Calculated properties

- Ni8Cu3 [C2/m], (100) surface, 11.3 Å film: EAM (force field) specific surface energy 3.24 J m⁻²
- V9Ir [C2/m], (010) surface, 6.3 Å film: HSE06 (remark: doubtful: it includes the strain energy of another functional's geometry) specific surface energy 3.00 J m⁻²
- monoclinic CuZnGaSe<sub>3</sub>(0 1 0) surface [Cm], 7.9 Å thick film: PBEsol specific surface energy 0.39 J m⁻²
- trigonal SrMg<sub>2</sub>As<sub>2</sub>(11-20) surface [P-3m1], 8.8 Å thick film: LDA (remark: doubtful: it includes the strain energy of another functional's geometry) specific surface energy 0.89 J m⁻²